When Cd$_{3}$MgS$_{4}$ [No. 160] (biaxially strained by -1.5% in the (10$\bar{1}$0) plane) is calculated with HISS, the average volume per atom is 24.1 Å3/atom.

We ran PET-MAD-S 1.6 (machine-learned potential) on CaZrHf2O7 [C2] and found that its average volume per atom is 15.3 Å3/atom.

When vacancy-ordered double perovskite Cs$_{2}$TeI$_{6}$ is calculated with r2SCAN meta-GGA, the average volume per atom is 46.8 Å3/atom.

When CaYSbS [R3m] is calculated with PET-OMAD-S (machine-learned potential), the average volume per atom is 25.6 Å3/atom.